[r2SCAN] monoclinic CdMgTe₅Zn₃ [Cm]: electron effective mass = 0.13 mₑ